At the PBEsol on rescaled r²SCAN geometries level, a single B atom inserted into amorphous Ti35Si22N43 (in one cell, at the highest saddle of the easiest endless path, with nearby atoms N 1.90, Si 1.96, Ti 2.03, Si 2.09, Ti 2.16, Ti 2.24 Å away, without zero-point energy) (remark: not checked against measurements; a most stable site has a host atom moved to another place, and a lower one may have been missed; for H in metallic glasses such barriers are mostly above the measured ones; a learned potential made the glass) shows an E_a for diffusion of 2.43 eV. According to GGA-PBEsol, one cobalt adatom on a 1×1 commensurate copper overlayer two atomic layers thick on Ru(0001) (remark: the same calculation in r2SCAN+rVV10 missed its lab check on metal adatoms; the added element's arrangement is assumed) has an E_ad, free-atom reference (negative for exothermic adsorption) of -3.428 eV. At the r²SCAN with half a core hole level, an O atom (neighbours Ga at 1.84 Å (which has 4 O), Ga at 1.87 Å (5 O), Zn at 2.08 Å (4 O), Zn at 2.17 Å (5 O); 2.47 Å from the defect) at an O vacancy (charge +2; the missing O was bonded to 3 Ga; nearest metals Ga at 2.4 Å, Ga at 2.5 Å, Ga at 2.6 Å, Ga at 2.8 Å and Zn at 3.0 Å) in amorphous GaZnO_x (Ga/Zn = 2/1) (1 eV smearing, energy calibration from the experimental ZnO peak position) (remark: not checked against measurements; a learned potential made the glass; includes a lasting rearrangement of the glass) shows a X-ray absorption cross-section σ at O K-edge peak 1 of 2 of 1.17 Mb and an O K-edge XAS peak cross-section (peak 2 of 2) of 1.19 Mb. According to DD-PBE0 on HSE06 geometries, the Mg-Zn pair (Mg_Ga–Zn_Ga) in GaP (charge -1, spin 1/2, about Cs symmetry, nucleus: P with 4 Ga at 2.35 to 2.37 Å, 3.73 Å from the atom with the most spin, mean of 2 alike) (remark: probably depends on the cell's size; the isotropic part lacks core polarization) has an isotropic hfcc a(³¹P) of 6.87 MHz and a ³¹P anisotropic hyperfine coupling constant b (A∥ = a + 2b) of 12.1 MHz. At the rev-vdW-DF2 level, the reaction SiH2I2* → SiHI2* + H* on Co/Si-terminated CoSi(100) precovered with 1.3 iPr-amd per nm² (1.56 nm² cell, iPr-amd: N,N'-diisopropylacetamidinate) (remark: this method missed its lab check on clean surfaces' barriers; the clean surface's cell may differ in width; the clean surface's value is doubtful) shows a ΔΔE_TS (covered − clean, each vs. gas phase) of 0.00 eV. According to HSE06 on r²SCAN geometries, an O atom (bonded to 2 In and 1 Zn at 1.98 to 2.12 Å) in a-InGaZnO (In:Ga:Zn = 2:1:2) (melt-quench model no. 7, without defects) (remark: such values missed their lab check; a learned potential made the glass) has a nuclear quadrupole coupling constant C_Q of ¹⁷O of 3.67 MHz. At the TASK level, an O vacancy with 2 F atoms added near the interface between amorphous Al2O3 and β-Ga2O3(-201) (1.1 Å from interface 1 on the β-Ga2O3 side) (remark: one site in one model; shallow levels aren't counted; includes a wider rearrangement of the stack) shows a lowest-formation-energy charge state, E_F at VBM of β-Ga2O3 of 2 e and a most stable charge state q with Fermi level at the conduction-band minimum of β-Ga2O3 of 0.00 e. At the RPBE level, Ru transport along the Σ5 (001) twist grain boundary in fcc Rh (remark: the same calculation in r2SCAN missed its lab check) shows an energy of substitutional Ru above the most favourable Ru configuration there of 0.00 eV, an energy of the Ru–vacancy complex on Rh sites above the most stable Ru configuration there of 1.22 eV and a ΔE of the Ru interstitial or interstitialcy vs. the most stable Ru configuration there of 1.52 eV. At the RPBE on r²SCAN geometries level, Na migration by the vacancy mechanism in HfC [Fm-3m] (on Hf's site, paired with a vacancy of Hf) (remark: not checked against measurements) shows a binding energy of the solute–vacancy pair (positive values mean binding) of 2.56 eV. According to PBEsol (partly with r²SCAN force constants) + T-matrix and Boltzmann transport, Sr at a substitutional site in Si (q = +1, S = 1/2, Sr relaxed off-site, no electron-phonon scattering, defect density 1e20 cm⁻³) (remark: the same calculation in r2SCAN missed its lab check on dopants that give free carriers; leaves out scattering by the defect's spin or reorientation; rough, as its spin state depends on the k-points; rough, as an atom is too loosely held to be harmonic; rough, as it relaxed to another structure than r2SCAN's; that move may be an artifact of one k-point; sensitive to a small gap between the defect's levels) has a mean rate of pure mass-difference scattering of phonons by defects at 1 THz of 0.17 ns⁻¹, a mean rate of pure mass-difference scattering of phonons by defects at 1.5 THz of 1.1 ns⁻¹, a mean rate of pure mass-difference scattering of phonons by defects at 2 THz of 5.8 ns⁻¹, a mean rate of pure mass-difference scattering of phonons by defects at 3 THz of 140 ns⁻¹, a mean rate of pure mass-difference scattering of phonons by defects at 4 THz of 54 ns⁻¹ and a mean rate of pure mass-difference scattering of phonons by defects at 6 THz of 40 ns⁻¹. According to HSE, interstitial Fe in wurtzite BeO [No. 186] (remark: the guest may have taken a host atom's site) has a distance between Fe and its nearest neighbor O in the +3 charge state of 1.77 Å, a distance between Fe and its nearest neighbor O in the +2 charge state of 1.85 Å and a distance between Fe and its nearest neighbor O in the 0 charge state of 1.91 Å. According to harmonic transition-state theory on optB88-vdW//rev-vdW-DF2, Hf(NH)F2* → HfF2* + NH* on Hf/N-terminated HfN(100) (remark: the same calculation in rev-vdW-DF2 missed its lab check on barriers) has a log₁₀ of the forward rate constant k_f (s⁻¹) at 200 °C of -8.0, a log₁₀ of the forward rate constant k_f (s⁻¹) at 300 °C of -4.4, a log₁₀ of the forward rate constant k_f (s⁻¹) at 400 °C of -1.8 and a common logarithm of the rate constant of the back reaction in s⁻¹ per site, at 300 °C and unit coverages of 7.5. According to HSE, Cd incorporated on the In sublattice in bixbyite In2O3 (charge 0, spin 1/2, on the In site with 6 O at a mean 2.19 Å, about C2 symmetry, nucleus: Cd with 6 O at 2.14 to 2.35 Å, part of the defect, 2.14 Å from the atom with the most spin) (remark: the isotropic part lacks core polarization) has an A_iso(¹¹¹Cd) of 641 MHz and a ¹¹¹Cd dipolar hyperfine constant A_dip (A∥ = A_iso + 2A_dip) of 50.9 MHz. At the r²SCAN level, a Zn atom (bonded to 4 O; 3.74 Å from the defect) at an O vacancy holding one H (charge +1; as H on metal; the missing O was bonded to 2 Ga and 1 Zn; nearest metals Zn at 1.9 Å, Ga at 2.0 Å, Ga at 2.4 Å, Zn at 3.2 Å and Ga at 3.3 Å) in amorphous GaZnO_x (Ga/Zn = 1/2) (remark: not checked against measurements; a learned potential made the glass; without the cell's charged background, about 0.2 eV higher per unit of positive charge; with the core hole its sign may differ) shows a Zn 1s XPS binding energy shift (initial-state approximation) referenced to the mean of all Zn sites in the defect-free film of 0.36 eV and a ΔE_B(Zn 1s, initial state) with respect to the same site in the defect-free cell of -0.09 eV. At the r²SCAN ΔSCF on r²SCAN+rVV10 geometries level, a C atom (in C2H5S; bonded to 3 H and C) of reacted EtSH (split into C2H5S (on Al) and H (on O)) on hydroxylated α-Al2O3(1-102), with 4.1 terminal OH and 4.1 bridging OH per nm² (coverage 0.82 per nm²) (remark: not checked against measurements; other products may be lower) shows a C 1s XPS chemical shift from C bound to 3 H and one C in gas-phase CH3CH2SH of -1.10 eV, an initial-state part of the C 1s shift (relative to C bonded to 3 H and C in gaseous EtSH) of -0.10 eV and a final-state (screening) part of the C 1s shift (relative to C bonded to 3 H and C in gaseous EtSH) of -1.00 eV. At the rev-vdW-DF2 level, Al(CH3)2Cl adsorbed on Al/Ir-terminated IrAl(110) precovered with 7.8 Cl per nm² (1.02 nm² cell) (remark: this method missed its lab check on clean surfaces; the surface itself rearranges; the layer rearranges into a higher form than its reference, and a lower one may exist; an adsorbed state may be short-lived; it may split as it lands) shows a ΔE_ads (negative for stable adsorption) of 1.06 eV and an E_ads − E_ads(clean surface), positive if weaker of 2.99 eV. According to r²SCAN+rVV10//rev-vdW-DF2, adsorbed AlF2I on Al-terminated NiAl(100) (remark: the same calculation in rev-vdW-DF2 missed its lab check on binding energies) has a harmonic-oscillator adsorption free energy at 10 Pa, 200 °C of -1.84 eV, a harmonic-oscillator adsorption free energy at 10 Pa, 300 °C of -1.57 eV and a harmonic-oscillator adsorption free energy at 10 Pa, 400 °C of -1.31 eV. According to CCSD(T)//ωB97X-D3(BJ), the reaction WCl5(SH)(g) → WCl4(SH)(g) + Cl(g) (remark: not checked against measurements; some of this molecule's thresholds have a large triples correction) has a dissociation energy at 0 K of 1.81 eV. At the binary-encounter-Bethe (BEB) theory on G0W0 levels//ωB97X-D3(BJ) level, gaseous IrBr3 (name: iridium tribromide) (remark: not checked against measurements) shows a total electron impact ionisation cross-section at 10 eV of 0.162 Å², a total electron impact ionisation cross-section at 12 eV of 1.24 Å², a total electron impact ionisation cross-section at 15 eV of 4.43 Å², a total electron impact ionisation cross-section at 20 eV of 9.24 Å², a total electron impact ionisation cross-section at 30 eV of 14.9 Å² and a total electron impact ionisation cross-section at 50 eV of 18.7 Å². At the ωB97X-D3(BJ) level, the gas-phase protolysis TiH(CH3)Cp2 + H2 → TiH2Cp2 + CH4 shows a distance between the newly bonded Ti and H atoms in the first product of 1.68 Å, a Ti-H Mayer BO (bond formed, product 1) of 0.88, a Hirshfeld atomic charge of titanium in product 1 of 0.23 e, a distance between the newly bonded H and C atoms in the second product of 1.10 Å and a Mayer bond index for the H-C bond formed in the second product of 1.00. At the r²SCAN+rVV10 level, the reaction Si-O + NH3 → Si-NH2 + H-O of one molecule with one Si-O bond in low-density SiO2 glass (at the TS for cleavage of one typical Si–O bond (length 1.63 Å, Si–O–Si angle 136°, Si center bound to 4 O, departing O to 2 Si)) (remark: the glass is a bond-switching model) shows an attacked-Si Bader charge of 3.21 e, an atoms-in-molecules (AIM) net charge of the leaving oxygen of -1.54 e, an atoms-in-molecules (AIM) net charge of the molecule's nitrogen of -1.50 e and a partial charge (Bader) on the transferred H of 0.56 e. According to r²SCAN, an In atom (bonded to 5 O at 2.06 to 2.21 Å) (the higher in coupling of 2 such) in amorphous In-Zn oxide (In:Zn = 5:1) (defect-free, quenched sample 5) (remark: such values missed their lab check, which had only other elements; a learned potential made the glass) has a ¹¹⁵In quadrupolar coupling constant C_Q of 221 MHz and an EFG asymmetry parameter η of 0.50. According to rev-vdW-DF2, an ordered monolayer of the carboxylic acid C19H38O2 (R-COOH → RCOO* + ½ H2, R = octadecyl) on clean Nb(110) single-crystal surface (grafting density 3.72 molecules/nm², 2 per simulation cell) (remark: this kind of calculation missed its lab check; such changes were mostly too negative; a carboxylate has bent over, and binds through its carbon too) has a work function difference (coated minus uncoated) of -1.03 eV. At the r²SCAN level, NbAl3 [No. 139] (D022 lattice held at a constant hydrostatic pressure of 8 GPa and strained in tension along [100], other stresses relaxed, stress and strain counted from the state at pressure) shows an ε_trans along [010] at ε_axial = +1% of -0.4 %, an ε_trans along [010] at ε_axial = +2.5% of -0.9 %, an ε_trans along [010] at ε_axial = +5% of -1.8 %, an ε_trans along [010] at ε_axial = +7.5% of -2.6 %, an ε_trans along [010] at ε_axial = +10% of -3.4 % and an ε_trans along [010] at ε_axial = +12.5% of -4.4 %. According to DD-PBE0 on HSE06 geometries, the Al-P pair (Al_Si–P_Si) in hafnon (HfSiO4) (charge -1, spin 1/2, about C1 symmetry, nucleus: P with 4 O at 1.60 to 1.69 Å, part of the defect and with the most spin) (remark: this charge is never the stable one; the isotropic part lacks core polarization) has an isotropic hfcc a(³¹P) of 2948 MHz and a ³¹P anisotropic hyperfine coupling constant b (A∥ = a + 2b) of 132 MHz. According to r²SCAN, an H atom (of a hydroxyl; nearest O at 0.987 and 1.99 Å; its O has Zn at 2.01 Å (which has 4 O), Zn at 2.02 Å (4 O), Zn at 2.03 Å (3 O)) at interstitial H (charge -1; as a hydroxyl; nearest metals Zn at 2.4 Å, Zn at 2.4 Å, Zn at 2.5 Å, Zn at 2.8 Å and In at 2.9 Å) in a-InGaZnO (In:Ga:Zn = 1:1:2) (remark: such values missed their lab check, which had only other elements; a learned potential made the glass; it may ionize in a larger cell; metals trap two of the electrons, and in HSE06 such forms are almost never as stable as charge +1; includes a lasting rearrangement of the glass) has a ²H quadrupole coupling constant C_Q of 0.233 MHz and an EFG asymmetry parameter η of 0.03. According to r²SCAN, an O atom (neighbours Ga at 1.82 Å (which has 3 O), Ga at 1.82 Å (4 O), Zn at 2.17 Å (4 O); 2.9 Å from the defect) at an O vacancy with one H 2.3 Å away (charge 0; as H on metal; the missing O was bonded to 3 Ga; the metals nearest to the vacant site are Ga at 1.8 Å, Ga at 2.0 Å, Ga at 2.2 Å, Ga at 3.1 Å and Zn at 3.4 Å) in amorphous GaZnO_x (Ga/Zn = 5/1) (remark: not checked against measurements; a learned potential made the glass; this form is never the stable one in HSE06) has an isotropic ¹⁷O hyperfine constant a_iso of -37.0 MHz, a principal ¹⁷O HFCC (smallest in magnitude) of -25.0 MHz, a ¹⁷O HFC tensor principal value of intermediate magnitude of -25.6 MHz and a largest-magnitude ¹⁷O A-tensor principal component of -60.3 MHz. At the r²SCAN level, InAlP2 (P-4m2) with Zn on 12.5% of the Al sites (1.4×10²¹ cm⁻³) (ordered alloy, periodic array of neutral dopants, at the undoped r2SCAN lattice, no spin-orbit coupling) (remark: not checked against measurements) shows a computed energy gap of the pure host crystal of 1.920 eV. According to HISS, an In dangling bond (backed by two As and two O) near the Al2O3/In-terminated InAs(001) interface (1.0 Å into the InAs from interface 1, its upper cation-terminated (001) face against Al2O3) (remark: one site in one model; shallow levels aren't counted) has a thermodynamically stable charge state for all Fermi levels in the InAs gap of 1 e. According to HSE06 ΔSCF on r²SCAN+rVV10 geometries, a surface O atom (bonded to H and 2 Ga; level with the adsorbate-free surface's top heavy atom) beside reacted HF (split into F (on Ga) and H (on O)) on pristine β-Ga2O3(010) (adsorbed at an areal density of 0.73/nm²) (remark: its lab check passed, but had no case like this; the surface is metastable, as it has a lower form; other products may be lower) has a BE(O 1s) relative to E_vac of the surface prior to adsorption (single-line experimental calibration) of 538.68 eV and an O 1s binding energy shift relative to the substrate peak of 2.39 eV. According to r²SCAN, InAlP2 in the P-4m2 structure with 6.25% substitution of In by Zn (6.8×10²⁰ cm⁻³) (ordered alloy, periodically repeated neutral dopants, lattice constants fixed at the undoped r2SCAN values, no SOC) (remark: not checked against measurements) has a host-core-aligned shift of the valence band maximum (VBM) with doping of 0.071 eV, a retained spectral weight at the valence band maximum (VBM) of 98 %, a projection of the VBM state onto Zn of 2.2 %, a host-core-aligned shift of the conduction band minimum (CBM) with doping of 0.064 eV, a Bloch character retained by the conduction band edge of 100 % and a fraction of the conduction band edge state on zinc of 1.2 %. At the r²SCAN molecular dynamics level, the N PKA in BN [No. 216] (struck atom bonded to 4 B, 29.7 eV transferred, single event, 184 atoms per cell, 0 K, initial momentum ~3° off [100] and 52° off the direction to a bonded atom, N lying 3.6 Å downrange at a lateral offset of 0.2 Å) shows an excess potential energy over the defect-free crystal at t = 2.78 fs of 5.01 eV, an excess potential energy over the defect-free crystal at t = 3.92 fs of 8.37 eV, an excess potential energy over the defect-free crystal at t = 5.13 fs of 11.58 eV, an excess potential energy over the defect-free crystal at t = 7.83 fs of 16.54 eV, an excess potential energy over the defect-free crystal at t = 12.1 fs of 20.67 eV and an excess potential energy over the defect-free crystal at t = 17.83 fs of 22.87 eV.